First-principles data

Calculations on Cl on O's site next to N on O's site in alpha-Al2O3 (R-3c) (charge +1, spin 1/2, about C1 symmetry, nucleus: Al with 4 O at 1.75 to 2.13 Å, 1 N at 2.02 Å and 1 Cl at 2.15 Å, 2.02 Å from the atom with the most spin) with PBEsol on HSE06 geometries yield a quadrupole coupling constant C<sub>Q</sub>(²⁷Al) of 7.71 MHz and a Voronoi spin population of the atom of 0.009 electrons.

Calculations on Mg on the Al site paired with Si on the Al site (Mg<sub>Al</sub>–Si<sub>Al</sub>) in AlN (charge +1, spin 1/2, about C1 symmetry, nucleus: Al with 4 N at 1.86 to 1.91 Å, 1.91 Å from the atom with the most spin) with PBEsol on HSE06 geometries yield a quadrupole coupling constant C<sub>Q</sub>(²⁷Al) of 4.42 MHz and a Voronoi spin population of the atom of 0.000 electrons.